Computed values

Formula; Space group; System; Theory; Remark; Result; measured
B2 CsI; -; -2.4% biaxial strain in the (110) plane; HSE06@PBE; -; theoretical Eg (direct) 4.686 eV; CsI (B2 (CsCl type), Pm-3m): band gap = 6.4 eV (at zero pressure)
hexagonal ordered Si₀.₅Ge₀.₅; P6₃mc, #186; -4.5% biaxial strain in the (11-20) plane, other dimensions held; HSE06; doubtful: so small a gap may close between the k-points; theoretical energy band gap 0.09 eV; Si0.5Ge0.5 (alloy, amorphous): optical gap = 1.43 eV (film, hydrogenated a-Si,Ge:H, about 50 at.% Ge, magnetron sputtered, Tauc plot)
Ca2Pb3Ge3; P-4m2; -; PW91; -; mean density of states in a window of roughly ±0.2 eV centred on EF 0.357 states/eV per atom; -
HfVSe4; -; sheet, +1% uniaxial strain along a shortest lattice vector; PBEsol; -; net magnetization 0.19 μB/atom; -